Sr2TaPt7P3 in I-4m2; HSE06; calculated band gap with SOC: 0.00 eV
Ta4CoRh in P4/mcc; r2SCAN; calculated band gap with SOC: 0.00 eV
RbTlTe2Se4 in I-42m; HSE06; calculated band gap with SOC: 0.00 eV
C2PSbZr4 in P-6m2; r2SCAN; calculated band gap with SOC: 0.00 eV